Crystal  Space group  Case  Theory  Remark  Result  experimental value
Co2Ge3  C2/c  -  MACE-MPA-0 (machine-learned potential)  -  volume 14.8 Å³ per atom  -
AlGaCo2  -  film, in (110) orientation,, approx. thickness 8 Å, Hf instead of the outermost Al  optB86b-vdW  -  work function 4.46 eV  -
Nb9AlB17  C2/m  close pair  r2SCAN meta-GGA  -  shortest distance between the two Al atoms 2.185 Å  -
Sr3BaS4  P4/mmm, No. 123  -  r²SCAN+D3(BJ)  -  hole mass (harmonic mean over directions) 0.574 m_e  -
MnPbZnMgO6  R3, No. 146  -  HLE16  -  mean electron mass 1.83 electron masses  -
Sn2AgSb  R-3m, No. 166  -  r²SCAN+SOC  doubtful: it includes the strain energy of another functional's geometry  energy of formation 0.13 eV per atom  -
Pd9CrTa2  P4/mmm, No. 123  neutral antisite chromium on the tantalum sublattice, 24-atom simulation cell  r2SCAN meta-GGA  -  mean outward shift of the defect site's first shell of neighbours 0.019 Å; largest shift of a host atom 0.078 Å  -
In2S3  R-3c  Ga substituting for In, 1 in 12  DFT (PBEsol)  -  computed widest gap near the Fermi level 0.413 eV; computed gap between filled and empty levels 0.413 eV  undoped In2S3 (β, I41/amd): band gap = 2.0 eV